First-principles data

We ran HSE on the complex formed by a vacant gallium site and a tellurium atom occupying an arsenic lattice site in cubic GaAs (charge -1, spin 1/2, about Cs symmetry, nucleus: As with 4 Ga at 2.45 to 2.48 Å, 4.06 Å from the atom with the most spin, mean of 2 alike) (remark: sensitive to the k-mesh; the isotropic part lacks core polarization; in a test radical the isotropic part was over 25% off the all-electron value) and found that its ⁷⁵As A-tensor principal value closest to zero is 1.25 MHz, its ⁷⁵As principal hyperfine coupling constant of intermediate magnitude is 2.24 MHz and its principal HFCC A(⁷⁵As), greatest in magnitude is 58.7 MHz.